First-principles data

## hydrogenated amorphous silicon carbon nitride (SiCN:H) with 39 at.% H (model composition Si36N22C28H54), reaction Si-C + HCl → Si-Cl + H-C of one molecule with one Si-C bond, at one 1.87 Å bond picked as typical, with the attacked Si bonded to 1 N and 3 C, and the leaving C to 2 H and 2 Si at angles of 105°, 113° and 117° to the bond
r²SCAN+rVV10 results
remark: the glass is a bond-switching model
zero-point energy correction to the pre-reaction complex energy (relative to the free gas and the empty glass): 0.03 eV
ΔZPE of reaction (vs. free molecule + bare glass): 0.17 eV